Within transition-state theory on optB88-vdW//r²SCAN+rVV10, the reaction Hf(NMe2)4 → Hf(NMe2)3* + NMe2* (Hf(NMe2)4 = tetrakis(dimethylamido)hafnium) at a full inhibitor layer of (dimethylamino)trimethylsilane (bound by SiMe3(NMe2) + H* → SiC3H9* + C2H7N; 3.1 per nm²) on (-111) facet of monoclinic HfO2 bearing 2.3 terminal and 2.3 bridging hydroxyl (OH) groups per square nanometer (1.31 nm² supercell, gas pressure 10 Pa) (remark: not checked against measurements; from a constrained structure, not a true saddle; with estimated vibrations) is found to have a log10(k/s⁻¹) from the adsorbed state at 250 °C of -40.1.